Calculated properties

Calculations on PbZnTe2 in P-4m2 with MACE-MPA-0 (machine-learned potential) (remark: doubtful: the cell is unstable against strain in DFT) yield a single-crystal elastic constant C11 of 36.40 GPa, a single-crystal elastic constant C12 of 17.53 GPa, a single-crystal elastic constant C13 of 29.64 GPa, a single-crystal elastic constant C33 of 54.18 GPa and a single-crystal elastic constant C44 of -9.12 GPa.
Calculations on trigonal C4HfSi3 in P3m1 with MACE-MPA-0 (machine-learned potential) yield a single-crystal elastic constant C11 of 306.4 GPa, a single-crystal elastic constant C12 of 116.2 GPa, a single-crystal elastic constant C13 of 89.81 GPa, a single-crystal elastic constant C33 of 389.5 GPa and a single-crystal elastic constant C44 of -262.2 GPa.
With MACE-MPA-0 (machine-learned potential), we obtain for HfSi4C3Ge2 in P3m1 a single-crystal elastic constant C11 of 216.7 GPa, a single-crystal elastic constant C12 of 122.7 GPa, a single-crystal elastic constant C13 of 81.92 GPa, a single-crystal elastic constant C33 of 257.4 GPa and a single-crystal elastic constant C44 of -241.3 GPa.
With PET-OMat-S (machine-learned potential), we obtain for hexagonal close-packed W (remark: doubtful: the cell is unstable against strain in DFT) a single-crystal elastic constant C11 of -284.1 GPa, a single-crystal elastic constant C12 of 979.9 GPa, a single-crystal elastic constant C13 of 160.7 GPa, a single-crystal elastic constant C33 of 426.8 GPa and a single-crystal elastic constant C44 of -18.27 GPa.
Calculations on MgZrO3 in P4mm with MACE-MPA-0+D3(BJ) (machine-learned potential) (remark: doubtful: the cell is unstable against strain in DFT) yield a single-crystal elastic constant C11 of 168.5 GPa, a single-crystal elastic constant C12 of 48.19 GPa, a single-crystal elastic constant C13 of 61.88 GPa, a single-crystal elastic constant C33 of 91.86 GPa and a single-crystal elastic constant C44 of -60.18 GPa.
With MACE-MPA-0 (machine-learned potential), we obtain for rhombohedral B2Ba2HgO6 in R-3m a single-crystal elastic constant C11 of 113.9 GPa, a single-crystal elastic constant C12 of 135.0 GPa, a single-crystal elastic constant C13 of 47.79 GPa, a single-crystal elastic constant C33 of 75.02 GPa and a single-crystal elastic constant C44 of -4.34 GPa.
Calculations on beta-N4Sn3 with PET-OMAD-S+D3(BJ) (machine-learned potential) yield a single-crystal elastic constant C11 of 144.8 GPa, a single-crystal elastic constant C12 of 110.3 GPa, a single-crystal elastic constant C13 of 72.46 GPa, a single-crystal elastic constant C33 of 253.4 GPa and a single-crystal elastic constant C44 of -7.66 GPa.
Calculations on tetragonal CaCl2H2Na2 in P4/mmm with SevenNet-l3i5+D3(BJ) (machine-learned potential) (remark: doubtful: the cell is unstable against strain in DFT) yield a single-crystal elastic constant C11 of 56.07 GPa, a single-crystal elastic constant C12 of 7.12 GPa, a single-crystal elastic constant C13 of 1.64 GPa, a single-crystal elastic constant C33 of 13.22 GPa and a single-crystal elastic constant C44 of -2.20 GPa.
With MACE-MPA-0+D3(BJ) (machine-learned potential), we obtain for tetragonal HfO6Pb2Ti in P4mm a single-crystal elastic constant C11 of 252.7 GPa, a single-crystal elastic constant C12 of 83.64 GPa, a single-crystal elastic constant C13 of 86.06 GPa, a single-crystal elastic constant C33 of 144.3 GPa and a single-crystal elastic constant C44 of -50.62 GPa.
Calculations on Cu4SeTe3 in P-6m2 with PET-OMat-S (machine-learned potential) yield a single-crystal elastic constant C11 of 83.75 GPa, a single-crystal elastic constant C12 of 81.82 GPa, a single-crystal elastic constant C13 of 62.33 GPa, a single-crystal elastic constant C33 of 85.11 GPa and a single-crystal elastic constant C44 of -6.37 GPa.
Calculations on RuNiSi in F-43m with PBE (remark: doubtful: the cell is unstable against strain in DFT) yield a single-crystal elastic constant C11 of 198.7 GPa, a single-crystal elastic constant C12 of 187.3 GPa and a single-crystal elastic constant C44 of -5.16 GPa.
Calculations on CsCl-type CoSi with PBE (remark: doubtful: the cell is unstable against strain in DFT) yield a single-crystal elastic constant C11 of 193.3 GPa, a single-crystal elastic constant C12 of 212.1 GPa and a single-crystal elastic constant C44 of 69.69 GPa.
With PET-MAD-S 1.6 (machine-learned potential), we obtain for tetragonal BiF6K2Na in P4/mmm a single-crystal elastic constant C11 of 129.3 GPa, a single-crystal elastic constant C12 of 14.64 GPa, a single-crystal elastic constant C13 of 11.45 GPa, a single-crystal elastic constant C33 of 57.16 GPa and a single-crystal elastic constant C44 of -26.73 GPa.
Calculations on rhombohedral GePd3Sn2 in R-3m with SevenNet-0 (machine-learned potential) yield a single-crystal elastic constant C11 of 116.4 GPa, a single-crystal elastic constant C12 of 84.10 GPa, a single-crystal elastic constant C13 of 82.68 GPa, a single-crystal elastic constant C33 of 157.6 GPa and a single-crystal elastic constant C44 of -5.94 GPa.
Calculations on cubic Ni in Im-3m with PBE (remark: doubtful: the cell is unstable against strain in DFT) yield a single-crystal elastic constant C11 of 142.9 GPa, a single-crystal elastic constant C12 of 219.1 GPa and a single-crystal elastic constant C44 of 156.5 GPa.
Calculations on SnZnO2 in P4mm with LDA yield a single-crystal elastic constant C11 of 104.1 GPa, a single-crystal elastic constant C12 of 95.24 GPa, a single-crystal elastic constant C13 of 9.31 GPa, a single-crystal elastic constant C33 of 20.38 GPa and a single-crystal elastic constant C44 of -7.72 GPa.
With SevenNet-l3i5 (machine-learned potential), we obtain for hexagonal MnN4Sc2Si in P-6m2 (remark: doubtful: it relaxed to a cell whose proportions differ from the given one's by over 8%) a single-crystal elastic constant C11 of 137.1 GPa, a single-crystal elastic constant C12 of 142.3 GPa, a single-crystal elastic constant C13 of 128.8 GPa, a single-crystal elastic constant C33 of 184.7 GPa and a single-crystal elastic constant C44 of 71.80 GPa.
With PET-MAD-S 1.6 (machine-learned potential), we obtain for hexagonal K5LiSe3 in P-62m (remark: doubtful: the cell is unstable against strain in DFT) a single-crystal elastic constant C11 of 24.95 GPa, a single-crystal elastic constant C12 of 22.74 GPa, a single-crystal elastic constant C13 of 0.02 GPa, a single-crystal elastic constant C33 of 23.26 GPa and a single-crystal elastic constant C44 of -4.08 GPa.
Calculations on tetragonal Co in I4/mmm with PBEsol (remark: doubtful: the cell is unstable against strain in DFT) yield a single-crystal elastic constant C11 of 220.9 GPa, a single-crystal elastic constant C12 of 274.9 GPa, a single-crystal elastic constant C13 of 209.5 GPa, a single-crystal elastic constant C33 of 296.9 GPa and a single-crystal elastic constant C44 of 156.9 GPa.
Calculations on cubic O2Ti in Fm-3m (on the lattice of HfO2) with AM05 yield a single-crystal elastic constant C11 of 408.2 GPa, a single-crystal elastic constant C12 of -16.06 GPa and a single-crystal elastic constant C44 of -1.04 GPa.
Calculations on hexagonal Ga2Nb in P6222 with PBE (remark: doubtful: the cell is unstable against strain in DFT) yield a single-crystal elastic constant C11 of 162.8 GPa, a single-crystal elastic constant C12 of 77.16 GPa, a single-crystal elastic constant C13 of 76.51 GPa, a single-crystal elastic constant C33 of 278.9 GPa and a single-crystal elastic constant C44 of -35.29 GPa.
With PBE, we obtain for tetragonal N2NbRu in P4/mmm (remark: doubtful: the cell is unstable against strain in DFT) a single-crystal elastic constant C11 of 428.9 GPa, a single-crystal elastic constant C12 of 304.1 GPa, a single-crystal elastic constant C13 of 158.8 GPa, a single-crystal elastic constant C33 of 667.9 GPa and a single-crystal elastic constant C44 of -29.33 GPa.
Calculations on trigonal AlBInN3 in P3m1 with PET-MAD-S 1.6 (machine-learned potential) yield a single-crystal elastic constant C11 of -66.94 GPa, a single-crystal elastic constant C12 of 469.5 GPa, a single-crystal elastic constant C13 of 120.9 GPa, a single-crystal elastic constant C33 of 499.4 GPa and a single-crystal elastic constant C44 of 49.70 GPa.
Calculations on rhombohedral Pb3Sn in R3m with SevenNet-l3i5 (machine-learned potential) yield a single-crystal elastic constant C11 of 25.06 GPa, a single-crystal elastic constant C12 of 28.04 GPa, a single-crystal elastic constant C13 of 30.32 GPa, a single-crystal elastic constant C33 of 41.99 GPa and a single-crystal elastic constant C44 of 3.69 GPa.